According to PBEsol, CrMnPGe [Cm] (uniaxial strain ε = -3% along [100]) (remark: doubtful) has a lattice constant a of 4.912 Å, a cell length b of 2.947 Å, a cell parameter along the c axis of 6.764 Å, a density of 7.142 g/cm^3, a mean distance to the closest neighbouring atom of 2.312 Å and a shortest center-to-vertex distance in the Mn coordination polyhedron of 2.253 Å.